Calculated properties

According to GGA-PBEsol, HfTa$_{3}$Rh$_{4}$ in Cm (+1.6% (001) biaxial strain) has a V/N of 16.2 Å³/atom.
At the GGA-PBEsol level, ordered Cs$_{0.25}$K$_{0.75}$H in I4/mmm (+2.4% (001) biaxial strain) shows a V/N of 25.6 Å³/atom.
According to SevenNet-l3i5 (machine-learned potential), SrBi$_{2}$HfO$_{6}$ in R3 (P = 9 GPa) has a V/N of 14.7 Å³/atom.
According to SG4, Pb4CdSTe4 in R-3m (at 6 GPa) has a V/N of 27.4 Å³/atom.
According to SevenNet-0 (machine-learned potential), Ta$_{3}$B$_{2}$ in P4/mbm has a V/N of 12.8 Å³/atom.
At the GGA-PBEsol level, ordered ZrTe$_{0.75}$S$_{0.25}$ in Pm shows a V/N of 22.2 Å³/atom.
At the r2SCAN+rVV10 level, Mg$_{3}$NCl$_{2}$I in Pm shows a V/N of 23.2 Å³/atom.
According to r²SCAN, In$_{2}$ScAl$_{2}$N$_{5}$ in R3m has a V/N of 13.2 Å³/atom.
At the MACE-MPA-0 (machine-learned potential) level, Rb$_{2}$LiInBr$_{2}$Cl$_{4}$ in P$\bar{1}$ shows a V/N of 31.3 Å³/atom.
According to HISS, Sr$_{2}$TiGeO$_{6}$ in Fm$\bar{3}$m has a V/N of 11.2 Å³/atom.
At the r2SCAN+rVV10 level, Cu2SiS3 in Cmc21 (+1% uniaxial strain along [100]) shows a V/N of 17.3 Å³/atom.
At the PET-OMat-S (machine-learned potential) level, RbMgAsBr$_{6}$ in P312 shows a V/N of 36.6 Å³/atom.